Simulation summary

Al1 In1 V16 [C2/m, No. 12] | PET-MAD-S 1.6 (machine-learned potential) | formation energy -0.03 eV/atom
Fe4Pt4Ni5 [I4/m] | PBEsol+DMFT | largest lasting moment of a d shell in the paramagnet 2.683 μB | largest instantaneous moment of a d shell 2.873 μB